## m-HfO2, H interstitial, q = +1
PBEsol results
minimum principal value of the onsite force-constant tensor Φii of the hydrogen atom: 2.1 eV/Å²
on-site force constant of H along the intermediate principal axis: 2.9 eV/Å²
H self-force constant along the stiffest principal axis: 36.9 eV/Å²

## beta-Si3N4, H interstitial, q = -1
PBEsol results
remark: its small supercell probably lowers the symmetry
minimum principal value of the onsite force-constant tensor Φii of the hydrogen atom: 6.6 eV/Å²
on-site force constant of H along the intermediate principal axis: 10.5 eV/Å²
H self-force constant along the stiffest principal axis: 14.1 eV/Å²

## alpha-Ga2O3 in R-3c, interstitial H, charge +1
HSE06 results
minimum principal value of the onsite force-constant tensor Φii of the hydrogen atom: 2.8 eV/Å²
on-site force constant of H along the intermediate principal axis: 5.9 eV/Å²
H self-force constant along the stiffest principal axis: 38.4 eV/Å²

## C in Fd-3m, interstitial H, neutral, 1 unpaired electron
r2SCAN results
minimum principal value of the onsite force-constant tensor Φii of the hydrogen atom: 4.1 eV/Å²
on-site force constant of H along the intermediate principal axis: 4.1 eV/Å²
H self-force constant along the stiffest principal axis: 25.2 eV/Å²

## zinc-blende AlP, H substitutional on P, neutral charge state, relaxed off-site H, interstitial-vacancy-like configuration
HSE06 results
minimum principal value of the onsite force-constant tensor Φii of the hydrogen atom: 1.6 eV/Å²
on-site force constant of H along the intermediate principal axis: 1.8 eV/Å²
H self-force constant along the stiffest principal axis: 5.7 eV/Å²

## GaP, H interstitial, q = +1
HSE06 results
remark: rough, as an atom is too loosely held to be harmonic
minimum principal value of the onsite force-constant tensor Φii of the hydrogen atom: 0.5 eV/Å²
on-site force constant of H along the intermediate principal axis: 0.5 eV/Å²
H self-force constant along the stiffest principal axis: 21.4 eV/Å²

## baddeleyite (ZrO2), H interstitial, q = +1
HSE06 results
minimum principal value of the onsite force-constant tensor Φii of the hydrogen atom: 2.1 eV/Å²
on-site force constant of H along the intermediate principal axis: 2.9 eV/Å²
H self-force constant along the stiffest principal axis: 45.7 eV/Å²

## bixbyite In2O3 in Ia-3, H on O's site, charge +1
HSE06 results
remark: rough, as an atom is too loosely held to be harmonic
minimum principal value of the onsite force-constant tensor Φii of the hydrogen atom: 1.5 eV/Å²
on-site force constant of H along the intermediate principal axis: 2.3 eV/Å²
H self-force constant along the stiffest principal axis: 4.3 eV/Å²